Ba3SbAs [P21/c]; r²SCAN+rVV10 shifted to the HSE06 gap; calculated offset of the absorption onset above the band gap 0.13 eV; E_onset (direct absorption, α = 10/μm) 1.77 eV; coefficient of direct absorption for 589 nm light 29 per μm; ideal solar cell efficiency η (thickness L = 0.5 μm, direct absorption) 28.9 %